* SiO2 with an amorphous structure, one Cl2 molecule, most favorable site in one cell, center to nearest glass atom 3.02 Å before insertion, shortest contact after insertion 2.52 Å for Cl–O: r2SCAN on r2SCAN+rVV10 geometries (remark: not checked against measurements; a learned potential made the glass) solution energy (from the free gas, negative if bound) 0.10 eV
* tetragonal CuAl2 (I4/mcm), Sn-for-Cu substitution, chemical-potential range limited by precipitation of the pure elements or by vacancies forming spontaneously, without other compounds as competing phases: PBEsol on r2SCAN geometries (remark: not checked against measurements) solution energy (Cu-rich, Sn from bulk Sn) 2.01 eV, solution energy (Al-rich, Sn from bulk Sn) 1.48 eV